Calculated properties

monoclinic MgV2O6(001) on rhombohedral RbSmO2(0001) by r2SCAN+rVV10 -> work of separation per unit area 0.31 J/m^2, shortest distance across the interface 2.93 Å, interfacial dipole shift 2.80 eV
Pb on BP(001) by DFT-r2SCAN -> areal energy density of the interface 1.09 J/m^2
GdB2 on Ge(110) by r2SCAN with HSE06 band edges (remark: this method failed its lab check; 4f levels left out) -> electron barrier height 0.54 eV, hole barrier height 0.11 eV
largely disordered NbTl electrode on a-ZrO2, interfacial oxygen 4.5 nm⁻² by DFT-r2SCAN (remark: a learned potential made the glass) -> electrode work function (WF) after interface cleavage 4.689 eV
cubic HoMg(110) contact on hexagonal AlN(11-20) by r2SCAN+rVV10 with HSE06 band edges (remark: this method failed a lab check: a barrier's change between two metals on one substrate; 4f levels left out) -> electron barrier height 2.32 eV, hole barrier height 3.32 eV
W(110) (Im-3m) on hexagonal WS2(0001) by r2SCAN+rVV10 -> shortest distance across the interface 2.45 Å, interfacial dipole shift 0.35 eV
Ru2Si contact to Si(110), with interfacial Ga by r2SCAN with HSE06 band edges (remark: this method failed its lab check) -> electron barrier height 0.66 eV, hole barrier height 0.46 eV
PtSTe on GaSe by HSE06 with r2SCAN's spin-orbit shift -> calculated band gap E_g of GaSe 2.983 eV, calculated band gap E_g of PtSTe 1.230 eV